Calculated properties

G0W0@r²SCAN + r²SCAN relaxation energies run on ferroelectric strontium bismuth tantalate, Pt-for-Ta substitution (remark: spin-orbit coupling matters here, and is left out; less sure for a partly filled d or f shell; a charge may not be stable; the host's gap is unsure; not converged with the cell's size; not checked against measurements) finished: acceptor ionization energy (1−/0) = 1.06 eV
r²SCAN+rVV10 on r²SCAN geometries run on an extra Ti atom in amorphous AlN, mean over cells' lowest sites (remark: not checked against measurements; a learned potential made the glass; an electronic state is unsure) finished: double donor level (1+/2+) above Ev = 1.25 eV, donor level (0/1+) above Ev = 2.07 eV
G0W0@r²SCAN + r²SCAN relaxation energies run on Si₂CN₄ (silicon carbodiimide nitride) (Aea2), Ag-for-Si substitution (remark: less sure for a partly filled d or f shell; an unsure finite-size correction; the host's gap may be too narrow; not converged with the cell's size; not checked against measurements) finished: triple acceptor level (3−/2−) above Ev = 4.20 eV
hybrid DFT (HSE06) run on monoclinic ZrO2 (P21/c), interstitial C, net spin 0 μB at charge +2 and 1 μB at charge +1 (remark: one charge is never the lowest (negative U)) finished: double donor level (1+/2+) above Ev = 3.71 eV, double donor level (1+/2+) below Ec = 1.58 eV
G0W0@r²SCAN + r²SCAN relaxation energies run on wurtzite beryllium oxide, Ag interstitial (remark: a lower state may be missing; less sure for a partly filled d or f shell; the carriers may be the host's own; an unsure finite-size correction; a charge may not be stable; the host's gap may be too narrow; not converged with the cell's size; not checked against measurements) finished: triple donor level (2+/3+) above Ev = 0.84 eV
DD-r²SCAN run on wurtzite GaN (P63mc), Li on Ga's site next to interstitial Li, in its lowest form at each charge (remark: not checked against measurements) finished: acceptor ionization energy (1−/0) = 0.86 eV, pressure coefficient of the (0/-1) charge transition level with respect to the valence band edge = -12 meV/GPa, pressure coefficient of the energy separation from the (0/-1) level up to the CBM = 49 meV/GPa
r²SCAN+rVV10 run on Ti-on-Mo substitutional defect in unsupported monolayer 2H-MoS₂ subjected to 2% equibiaxial compression (remark: such values missed their lab check) finished: donor level (0/1+) above Ev = -0.16 eV, donor ionization energy (0/1+) = 2.19 eV, ε(+1/0) vs. vacuum = -6.27 eV, acceptor ionization energy (1−/0) = 0.72 eV, acceptor level (1−/0) below Ec = 1.31 eV, ε(0/-1) vs. vacuum = -5.39 eV
DFT (r2SCAN) run on C-type yttria, N-for-O substitution, total magnetic moment 1 μB for q = +2 and 0 μB for q = +1 (remark: one charge is never the lowest (negative U); the spin is unsure; this method missed its lab check) finished: double donor level (1+/2+) above Ev = 1.23 eV, double donor level (1+/2+) below Ec = 3.44 eV
hybrid DFT (HSE06) run on HfZrO₄ (HZO) (Pc), Sb-for-Hf substitution, total magnetic moment 1 μB for q = 0 and 0 μB for q = -1 (remark: one charge is never the lowest (negative U)) finished: acceptor ionization energy (1−/0) = 2.90 eV, acceptor level (1−/0) below Ec = 2.72 eV
hybrid DFT (HSE06) run on InP (indium phosphide), Na-for-In substitution, total magnetic moment 1 μB for q = -1 and 0 μB for q = -2 finished: double acceptor level (2−/1−) above Ev = 0.52 eV, double acceptor level (2−/1−) below Ec = 0.83 eV
r²SCAN+rVV10 on r²SCAN geometries run on single interstitial Mg atom in a-Na₂Si₂O₅, averaged over the lowest-energy site in each cell (remark: not checked against measurements; a learned potential made the glass; a charge between them is left out, as it didn't stay on the guest) finished: transition level (0/2+) above Ev = 3.42 eV
hybrid DFT (HSE06) run on YAG (YAG) (Ia3̄d), N-for-O substitution (remark: the host's gap may be too narrow; not checked against measurements) finished: transition level (3+/4+) above Ev = 1.57 eV, transition level (3+/4+) below Ec = 4.72 eV, transition level (0/3+) above Ev = 1.67 eV, transition level (0/3+) below Ec = 4.61 eV
HISS run on monoclinic hafnia (P2₁/c), Hf monovacancy neighboring the H interstitial, total magnetic moment 1 μB for q = -2 and 0 μB for q = -3 (remark: one charge is never the lowest (negative U); this method missed its lab check) finished: triple acceptor level (3−/2−) above Ev = 2.18 eV, triple acceptor level (3−/2−) below Ec = 4.40 eV
r²SCAN+rVV10 run on substitutional C at one Te site next to a vacant Te site in the same Te plane of freestanding single-layer 2H-MoTe₂ (remark: such values missed their lab check) finished: double acceptor level (2−/1−) above Ev = 1.46 eV, double acceptor level (2−/1−) below Ec = -0.28 eV, ε(-1/-2) vs. vacuum = -3.62 eV
DD-r²SCAN run on 4H-SiC (P63mc), As on Si's site next to N on C's site, in its lowest form at each charge (remark: the pair may not be bound; not checked against measurements) finished: double donor level (1+/2+) above Ev = 1.84 eV, pressure coefficient of the (+2/+1) charge transition level with respect to the valence band edge = 21 meV/GPa, pressure coefficient of the energy separation from the (+2/+1) level up to the CBM = -18 meV/GPa
hybrid DFT (HSE06) run on Al₄Sb₃As (P4̄3m), Mg-for-Al substitution, atomically ordered alloy (remark: spin-orbit coupling matters here, and is left out; may be too deep; not checked against measurements) finished: acceptor ionization energy (1−/0) = 0.24 eV, acceptor level (1−/0) below Ec = 1.19 eV